DFT results

(CH3)3CNH2 on tetragonal MoSi2(112) with Si termination by detailed balance with unit sticking on RPBE//rev-vdW-DF2 (remark: the same calculation in rev-vdW-DF2 missed its lab check on binding energies) → log₁₀ of the desorption rate coefficient in s⁻¹ at 200 °C 12.4, log₁₀ of the desorption rate coefficient in s⁻¹ at 300 °C 13.2, log₁₀ of the desorption rate coefficient in s⁻¹ at 400 °C 13.8